ZnRhF6 (R-3), (0001) plane strained biaxially by +2.4%, remaining dimensions unchanged | DFT-PBEsol | magnetic moment: 0.12 μB/atom